Simulation summary

V2OsN6H6 in P6_3/mcm, #193 by r²SCAN+rVV10 -> bulk modulus 85 GPa